DFT results

K5Te3 (I4/m) by r2SCAN+rVV10 -> VB1–VB2 splitting 0.00 eV
TaZnGaAl (I-4m2) by DFT-r2SCAN -> ρλ along the worst axis 16.3 ×10⁻¹⁶ Ω m²
Ca3Au2Zn2As4 (P-3m1) by DFT-HSE06 -> computed band-gap energy (incl. SOC) 0.00 eV
Ba6Ge2NF (P21/c) by r2SCAN+rVV10 -> incompressibility 35 GPa
C5H9Br3O2 (P21/m) by r2SCAN+rVV10 -> electric field gradient (EFG) Vzz at oxygen nuclei -18.4 ×10²¹ V/m², O-site field-gradient asymmetry parameter 0.85, magnitude of the O quadrupole coupling constant 11.4 MHz, highest-frequency O NQR line 3.09 MHz
Rb2Sr(SeO3)2 (R-3m) by r2SCAN shifted to the HSE06 gap -> E_onset (direct absorption, α = 1/μm) 5.78 eV, computed excess of the optical onset over the energy gap 0.06 eV, E_onset (direct absorption, α = 10/μm) 5.91 eV, absorption coefficient at 589 nm from direct transitions 0.00 per μm, ideal solar cell efficiency for a 0.5 μm thick absorber with direct absorption only 0.0 %
GaSiP3 (Pnma) by DFT-HSE06 -> computed smallest direct band-gap energy Eg,dir 1.26 eV, computed band-gap energy (incl. SOC) 0.31 eV, computed smallest same-k valence-to-conduction gap with SOC 1.26 eV
Mg5Cu4Ag (P4/mmm) by DFT-r2SCAN -> reflectance at a wavelength of 450 nm 82 %, reflectance at a wavelength of 550 nm 83 %, reflectance at a wavelength of 633 nm 74 %, reflectance at a wavelength of 650 nm 72 %
ordered Sr0.75Ca0.25CuO2 (Pmmm) by r2SCAN+U -> Cu–O nearest-neighbor distance 1.91 Å, Ca–O nearest-neighbor distance 2.49 Å, Sr–O nearest-neighbor distance 2.58 Å
Cs2CrCl4 (I4/mmm) by r2SCAN+U+rVV10 -> log-log slope of magnetic moment versus volume -0.04, bulk modulus 22.3 GPa
V2OF5 (P1) by r2SCAN+U -> K/G 0.66, speed of sound (longitudinal) 4.90 km/s, shear-wave speed cs 3.47 km/s, average speed of sound 3.76 km/s, Debye temperature 481 K, minimum lattice thermal conductivity 1.2 W m-1 K-1
Pb2MgReO6 (Fm-3m) by DFT-r2SCAN -> absorption cross section per unit volume of a small sphere in water from 400 to 700 nm 1.1 μm²/μm³, absorption cross section per unit volume of a small sphere in water from 700 to 1350 nm 1.0 μm²/μm³
C18H11BF2N2O2 (P21) by r2SCAN+rVV10 shifted to the HSE06 gap -> computed excess of the optical onset over the energy gap 0.03 eV, E_onset (direct absorption, α = 10/μm) 2.45 eV, absorption coefficient at 589 nm from direct transitions 0.00 per μm, ideal solar cell efficiency for a 0.5 μm thick absorber with direct absorption only 13.7 %
Dy2BiO2 (I4/mmm) by DFT-r2SCAN -> Dy–O nearest-neighbor distance 2.22 Å, Dy–Bi nearest-neighbor distance 3.54 Å
BaAu2Si2 (P4/nmm) by DFT-r2SCAN -> avg. Bader charge (Ba) 1.29 e, avg. Bader charge (Au) -0.95 e, avg. Bader charge (Si) 0.31 e
Cs2LiTiSb2 (Ibam) by r2SCAN+rVV10 shifted to the HSE06 gap -> RI (long-wavelength limit) 2.67, clamped-ion dielectric permittivity ε(∞) 7.15, optical constant n at 589 nm 3.37, static electronic birefringence 0.408, birefringence value (Δn) at λ = 589 nm 1.130, E_onset (direct absorption, α = 1/μm) 1.38 eV